DFT results

r2SCAN on r2SCAN+rVV10 geometries run on bare Si(100), with buckled dimers (p(2×2)), surface Si atom (bonded to H and 3 Si; 0.3 Å below the adsorbate-free surface's top heavy atom) beside reacted HCl (split into Cl (on Si) and H (on Si)), coverage 0.85 per nm² (remark: other products may be lower) finished: initial-state Bader charge of Si (no core hole) = 0.76 e, Bader charge on core-ionised Si, counting the hole's positive charge = -0.69 e
r2SCAN on r2SCAN+rVV10 geometries run on α-cristobalite SiO₂(101) surface with 4.9 single silanol groups per nm², surface Si atom (bonded to 4 O; 2.9 Å below the surface's top heavy atom; one of 4 alike) finished: initial-state Bader charge of Si (no core hole) = 3.23 e, Bader charge on core-ionised Si, counting the hole's positive charge = 3.51 e
r2SCAN on r2SCAN+rVV10 geometries run on bare NiSi(010), in the setting Pnma, whose b is the shortest axis, surface Si atom (bonded to 4 Ni, and to O of the adsorbate; 0.2 Å above the adsorbate-free surface's top heavy atom) beside intact adsorbed Co(CO)3(NO), coverage 0.89 per nm² (remark: the thin slab distorts; the surface is metastable, as it has a lower form; partly dissociated, with a bond stretched by over 18%; a bond of the surface opens) finished: initial-state Bader charge of Si (no core hole) = 1.25 e, Bader charge on core-ionised Si, counting the hole's positive charge = 0.55 e
DFT-r2SCAN run on 4H-SiC, Taᵢ, 4H polytype, charge -1 finished: mean QTAIM charge q(Si) of 3 atoms 4.0 Å from the centre of the defect = 2.79 e, net atomic charge from Bader analysis for one C atom 4.8 Å from the center of the defect = -2.75 e
DFT-r2SCAN run on beta-Si₃N₄, Al(Si)–Si(N) center, charge +2, on the N site with 3 Si at 1.73 Å finished: net atomic charge from Bader analysis for one Si atom 1.4 Å from the center of the defect = 0.65 e, net atomic charge from Bader analysis for one N atom 1.4 Å from the center of the defect = -2.34 e, net atomic charge from Bader analysis for one N atom 1.9 Å from the center of the defect = -2.28 e, net atomic charge from Bader analysis for one N atom 2.0 Å from the center of the defect = -2.29 e, net atomic charge from Bader analysis for one Si atom 2.7 Å from the center of the defect = 3.07 e, net atomic charge from Bader analysis for one Si atom 2.9 Å from the center of the defect = 3.06 e
r2SCAN on r2SCAN+rVV10 geometries run on clean C54 TiSi₂(001) surface, surface Si atom (bonded to H, 3 Ti and 2 Si; 0.1 Å above the adsorbate-free surface's top heavy atom) beside reacted HCl (split into Cl (on Ti) and H (on Si and Ti)), coverage 0.64 per nm² (remark: the thin slab distorts; the surface is metastable, as it has a lower form; includes a rearrangement of the slab; other products may be lower) finished: initial-state Bader charge of Si (no core hole) = 0.14 e, Bader charge on core-ionised Si, counting the hole's positive charge = -0.49 e
r2SCAN on r2SCAN+rVV10 geometries run on clean CoSi₂(111) surface with Si–Co–Si trilayer termination, surface Si atom (bonded to 3 Co and 3 Si, and to Br of the adsorbate; 0.1 Å below the adsorbate-free surface's top heavy atom) beside adsorbed atomic Br, coverage 0.91 per nm² finished: initial-state Bader charge of Si (no core hole) = 0.82 e, Bader charge on core-ionised Si, counting the hole's positive charge = -0.15 e